monoclinic C10H8N6 in P2_1, No. 4, at 0.5 GPa by HSE06+D3 => distance from hydrogen to the furthest atom in its first coordination sphere 1.083 Å, volumetric strain -3.961 %